crystal & space group & system & theory & remark & result \\
\hline
In-for-B substitution in a suspended h-BN monolayer & - & - & r2SCAN+rVV10 & the electrons may not be bound; such values missed their lab check & (-2/-1) level relative to the valence band maximum 5.64 eV; charge-state transition energy E(-1/-2) on the absolute vacuum scale -0.40 eV \\
free-standing single layer of 1T-HfS2 with one Hf atom missing & - & - & rev-vdW-DF2 & the same atoms are lower as another defect; such values missed their lab check & (0/+2) level relative to the valence band maximum -0.26 eV; (0/+2) level's depth below the conduction band minimum 1.48 eV; charge-state transition energy E(+2/0) on the absolute vacuum scale -6.78 eV \\
In-substitutional Zn in freestanding ML InSe & - & - & r2SCAN+rVV10 & such values missed their lab check & (0/+1) level relative to the valence band maximum 0.26 eV; (0/+1) level's depth below the conduction band minimum 1.81 eV; charge-state transition energy E(+1/0) on the absolute vacuum scale -6.01 eV; (-1/0) level relative to the valence band maximum 0.89 eV; (-1/0) level's depth below the conduction band minimum 1.18 eV; charge-state transition energy E(0/-1) on the absolute vacuum scale -5.38 eV \\
CuAu-ordered GaAlAs2 & P-4m2 & H_As, atomically ordered alloy & G0W0 from r2SCAN + r2SCAN relaxation energies & not converged with the cell's size; not checked against measurements & (0/+2) level relative to the valence band maximum 0.77 eV; (-2/0) level relative to the valence band maximum 1.48 eV \\
zinc-blende SiGe & F-43m & Zn_i, ordered alloy, total magnetic moment 0 μB for q = +2 and 1 μB for q = +1 & HISS & this method missed its lab check & (+1/+2) level relative to the valence band maximum 0.33 eV; (+1/+2) level's depth below the conduction band minimum 1.02 eV \\
AlN & - & C_N, overall spin moment 1 μB when the defect charge is +4, 0 μB when it is +3 & HSE06 & it has rearranged away from the named sites; one charge is never the lowest (negative U); an unsure charge correction & (+3/+4) level relative to the valence band maximum 0.45 eV; (+3/+4) level's depth below the conduction band minimum 5.15 eV \\
a vacancy of S in free-standing monolayer MoS2 (2H) under 2% biaxial compression & - & - & dielectric-dependent range-separated hybrid r2SCAN & a charge is only barely stable; such values missed their lab check & (0/+1) level relative to the valence band maximum 0.01 eV; (0/+1) level's depth below the conduction band minimum 3.00 eV; charge-state transition energy E(+1/0) on the absolute vacuum scale -6.56 eV \\
Ge & - & Rh_Ge, overall spin moment 1 μB when the defect charge is 0, 0 μB when it is -1 & HSE06 & - & (-1/0) level relative to the valence band maximum 0.43 eV; (-1/0) level's depth below the conduction band minimum 0.36 eV \\
cubic Dy2O3 & - & C_O & HSE06 & a charge may not be stable; the host's gap may be too narrow; 4f levels left out & (+3/+4) level relative to the valence band maximum 2.52 eV; (+3/+4) level's depth below the conduction band minimum 2.96 eV; (+2/+3) level relative to the valence band maximum 2.61 eV; (+2/+3) level's depth below the conduction band minimum 2.86 eV; (+1/+2) level relative to the valence band maximum 3.05 eV; (+1/+2) level's depth below the conduction band minimum 2.43 eV \\
monoclinic ScAl7N8 & Cm & Cl_N, ordered alloy, Wyckoff position 2a, coordinated by 4 Al at an average distance of 1.94 Å & DD-RSH-CAM & - & (0/+2) level relative to the valence band maximum 5.34 eV; (0/+2) level's depth below the conduction band minimum 0.67 eV \\
wurtzite CdSe & P6_3mc & Cl_i & HSE06 & a lower state may be missing; spin-orbit coupling matters here, and is left out; a charge may not be stable; the guest may have taken a host atom's site; this method missed its lab check & (+1/+2) level relative to the valence band maximum 0.06 eV; (+1/+2) level's depth below the conduction band minimum 1.52 eV \\
wurtzite ZnO & P63mc & Cr on Zn's site & r2SCAN with HSE06 band edges & less sure for a partly filled d or f shell; the host's gap may be too narrow; this method missed its lab check & (+1/+2) level relative to the valence band maximum 1.78 eV; (+1/+2) level's depth below the conduction band minimum 0.76 eV \\
monoclinic HfZrO4 & Pc & F_O–H_i complex, atomically ordered alloy, global-minimum geometry for each charge state q & DD-r2SCAN & not checked against measurements & (-2/0) level relative to the valence band maximum 5.52 eV; pressure coefficient of the (0/-2) charge transition level with respect to the valence band edge 14 meV/GPa; pressure coefficient of the (0/-2) transition level relative to the conduction band, as depth below the CBM 0 meV/GPa \\
2H-WSe2 & - & H_i & r2SCAN+rVV10 with HSE06 band edges & not checked against measurements & (0/+1) level relative to the valence band maximum 1.17 eV; (0/+1) level's depth below the conduction band minimum 0.33 eV \\
rhombohedral BaTiO3 & - & Fe_Ba & DD-RSH-CAM & less sure for a partly filled d or f shell; this method missed its lab check & (+1/+2) level relative to the valence band maximum 0.85 eV; (+1/+2) level's depth below the conduction band minimum 4.45 eV; (0/+1) level relative to the valence band maximum 2.87 eV; (0/+1) level's depth below the conduction band minimum 2.43 eV \\
polar orthorhombic ZrO2 & - & P_Zr & HSE06 & the host's gap may be too narrow; this method missed its lab check & (-1/+1) level relative to the valence band maximum 3.49 eV; (-1/+1) level's depth below the conduction band minimum 2.04 eV \\
α-quartz SiO2 & - & Au_i & r2SCAN with HSE06 band edges & a lower state may be missing; spin-orbit coupling matters here, and is left out; less sure for a partly filled d or f shell; an unsure finite-size correction; the carriers may be the host's own; a charge may not be stable; the host's gap may be too narrow & (+1/+2) level relative to the valence band maximum 0.82 eV; (+1/+2) level's depth below the conduction band minimum 6.97 eV \\
fluorite CaF2 & - & N_i & r2SCAN with HSE06 band edges & a lower state may be missing; the host's gap may be too narrow & (0/+1) level relative to the valence band maximum 3.81 eV; (0/+1) level's depth below the conduction band minimum 5.64 eV; (-1/0) level relative to the valence band maximum 4.78 eV; (-1/0) level's depth below the conduction band minimum 4.66 eV; (-2/-1) level relative to the valence band maximum 6.14 eV; (-2/-1) level's depth below the conduction band minimum 3.30 eV \\
substitutional nitrogen impurity (N_O) in amorphous InGaZnO4 & - & O site originally coordinated by Ga (1.89 Å), Zn (1.95 Å) and In (2.12 Å) & HSE06 & a learned potential made the glass; not checked against measurements, and a related check on crystals missed; one site in one model; includes a lasting rearrangement of the glass & (-1/+1) level relative to the valence band maximum 1.48 eV \\
α-SnO & - & B_i & HSE06 + a hydrogenic model with r2SCAN's band mass & an unsure finite-size correction; a lower state may be missing; this method missed its lab check & (0/+1) level relative to the valence band maximum 0.33 eV; (0/+1) level's depth below the conduction band minimum 0.01 eV \\
Ru on W's site in free-standing monolayer 2H-WS2 & - & - & r2SCAN+rVV10 & such values missed their lab check & (+1/+2) level relative to the valence band maximum -0.23 eV; (+1/+2) level's depth below the conduction band minimum 2.21 eV; charge-state transition energy E(+2/+1) on the absolute vacuum scale -6.18 eV; (0/+1) level relative to the valence band maximum 0.71 eV; (0/+1) level's depth below the conduction band minimum 1.27 eV; charge-state transition energy E(+1/0) on the absolute vacuum scale -5.24 eV \\
MgAl2O4 spinel & Fd-3m & Cu_i & r2SCAN with HSE06 band edges & a lower state may be missing; less sure for a partly filled d or f shell; an unsure finite-size correction; the host's gap may be too narrow & (+2/+3) level relative to the valence band maximum 0.85 eV; (+2/+3) level's depth below the conduction band minimum 6.34 eV \\
wurtzite BeO & - & Va_Be–H_i complex, most stable geometry for each charge state & r2SCAN & not checked against measurements & (0/+1) level relative to the valence band maximum 0.29 eV; pressure coefficient of the (+1/0) charge transition level with respect to the valence band edge -5 meV/GPa; pressure coefficient of the (+1/0) transition level relative to the conduction band, as depth below the CBM 54 meV/GPa \\
cubic SrTiO3 & - & Ru_i & G0W0 from r2SCAN + r2SCAN relaxation energies & a lower state may be missing; less sure for a partly filled d or f shell; the host's gap is unsure; not converged with the cell's size; not checked against measurements & (0/+1) level relative to the valence band maximum 2.62 eV \\